Simulation summary

- HfN (Fm-3m), Na migration by the vacancy mechanism, on Hf's site, paired with a vacancy of Hf, rich limits set by the pure elements or spontaneous vacancies, ignoring other compounds: RPBE on r²SCAN geometries (remark: the same calculation in r2SCAN missed its lab check; diffusion in real samples may be far faster) Hf-rich activation energy for diffusion via equilibrium vacancies 4.66 eV, N-rich activation energy for diffusion via equilibrium vacancies 3.90 eV
- acac overlayer on the (10-15) face of ruthenium, 1.69 nm² cell, acac: acetylacetonate: rev-vdW-DF2 (remark: not checked against measurements; a forced packing, past saturation) mean energy of formation per adspecies at a surface density of 4.7 nm⁻², relative to CH4(g), H2O(g) and H2(g) 4.49 eV